Compound; Space group; Method; Volume [Å³/atom]
orthorhombic Ta₃VPt₄; Fmm2, No. 42; PBEsol; 15.5
cubic Hf₆Ga₂N; Fm3̄m, No. 225; SCAN; 17.8
tetragonal W₂Pd; P4/nmm, No. 129; GAM; 15.7
LuPtSi; Fdd2; r2SCAN; 19.2
monoclinic K₄NaLiB₂P₄; Cm, No. 8; MACE-MPA-0 (machine-learned potential); 25.5
monoclinic Ba₄C₄BrCl; C2, No. 5; PBEsol; 26.0
Cu4Zn2Sn2SeS3Te4; Cm; PBEsol; 23.9
orthorhombic Ta₂V₂N₃; Fmmm, No. 69; PET-OMat-S (machine-learned potential); 10.9